{"compound": "T2-phase Nb₅GeB₂", "method": "r2SCAN", "real dielectric function ε1(633 nm)": 4.4, "dielectric loss factor ε″ at 633 nm wavelength": 22}
{"compound": "LaPd₃Au₂", "space_group": "P6/mmm", "method": "r2SCAN", "real dielectric function ε1(633 nm)": -1.9, "dielectric loss factor ε″ at 633 nm wavelength": 21}
{"compound": "Zr₂Pd₉In", "space_group": "P4/mmm", "method": "r2SCAN", "real dielectric function ε1(633 nm)": 13, "dielectric loss factor ε″ at 633 nm wavelength": 39}
{"compound": "TiNi2Pt", "space_group": "Cmcm", "method": "r2SCAN", "real dielectric function ε1(633 nm)": 7.2, "dielectric loss factor ε″ at 633 nm wavelength": 48}
{"compound": "Ba2Pd5Cu5", "space_group": "Pmmm", "method": "r2SCAN", "real dielectric function ε1(633 nm)": -0.46, "dielectric loss factor ε″ at 633 nm wavelength": 16}
{"compound": "Mn₂FePt", "space_group": "I4̄m2", "method": "r2SCAN", "real dielectric function ε1(633 nm)": 8.7, "dielectric loss factor ε″ at 633 nm wavelength": 23}
{"compound": "LaPd₂ZnAl", "space_group": "P4/nmm", "method": "r2SCAN", "real dielectric function ε1(633 nm)": -6.1, "dielectric loss factor ε″ at 633 nm wavelength": 14}
{"compound": "Mg₈Pd₂Al", "space_group": "C2/m", "method": "r2SCAN", "real dielectric function ε1(633 nm)": -26, "dielectric loss factor ε″ at 633 nm wavelength": 14}
{"compound": "ScPt7Si2", "space_group": "I4/mmm", "method": "r2SCAN", "real dielectric function ε1(633 nm)": 4.5, "dielectric loss factor ε″ at 633 nm wavelength": 28}
{"compound": "Sc₅AgGa₄", "space_group": "P4/mmm", "method": "r2SCAN", "real dielectric function ε1(633 nm)": -1.7, "dielectric loss factor ε″ at 633 nm wavelength": 22}
{"compound": "SrCu₂Ga₅", "space_group": "Immm", "method": "r2SCAN", "real dielectric function ε1(633 nm)": -11, "dielectric loss factor ε″ at 633 nm wavelength": 35}
{"compound": "Mg₅AuGa₂", "space_group": "Pbam", "method": "r2SCAN", "real dielectric function ε1(633 nm)": -26, "dielectric loss factor ε″ at 633 nm wavelength": 24}
{"compound": "ZrRuSn", "space_group": "P4/nmm", "method": "r2SCAN", "real dielectric function ε1(633 nm)": 15, "dielectric loss factor ε″ at 633 nm wavelength": 14}
{"compound": "NiCuGa₂", "space_group": "Pnma", "method": "r2SCAN", "real dielectric function ε1(633 nm)": 4.2, "dielectric loss factor ε″ at 633 nm wavelength": 27}
{"compound": "La8ZnAl2", "space_group": "Immm", "method": "r2SCAN", "real dielectric function ε1(633 nm)": -13, "dielectric loss factor ε″ at 633 nm wavelength": 24}
{"compound": "Ba₃YBi₂O₉", "space_group": "P3̄m1", "method": "r2SCAN", "real dielectric function ε1(633 nm)": 4.2, "dielectric loss factor ε″ at 633 nm wavelength": 1.4}
{"compound": "Y₄InSnN₂", "space_group": "P6̄m2", "method": "r2SCAN", "real dielectric function ε1(633 nm)": 0.00, "dielectric loss factor ε″ at 633 nm wavelength": 11}
{"compound": "SrCu₃Au₂", "space_group": "P6/mmm", "method": "r2SCAN", "real dielectric function ε1(633 nm)": -7.6, "dielectric loss factor ε″ at 633 nm wavelength": 9.4}
{"compound": "IrZnGe", "space_group": "P4/nmm", "method": "r2SCAN", "real dielectric function ε1(633 nm)": 8.8, "dielectric loss factor ε″ at 633 nm wavelength": 14}
{"compound": "Ca₂Ge₃", "space_group": "Cmcm", "method": "r2SCAN", "real dielectric function ε1(633 nm)": -1.8, "dielectric loss factor ε″ at 633 nm wavelength": 16}
{"compound": "Eu₂NH", "space_group": "R3̄m", "method": "r2SCAN", "real dielectric function ε1(633 nm)": 2.5, "dielectric loss factor ε″ at 633 nm wavelength": 2.0}
{"compound": "ZrMn3Rh4", "space_group": "Im-3m", "method": "r2SCAN", "real dielectric function ε1(633 nm)": 2.8, "dielectric loss factor ε″ at 633 nm wavelength": 19}
{"compound": "Sn4As2P", "space_group": "I-42m", "method": "r²SCAN+rVV10", "real dielectric function ε1(633 nm)": 4.3, "dielectric loss factor ε″ at 633 nm wavelength": 19}
{"compound": "VNi₂Ir₈", "space_group": "C2/m", "method": "r2SCAN", "real dielectric function ε1(633 nm)": -22, "dielectric loss factor ε″ at 633 nm wavelength": 41}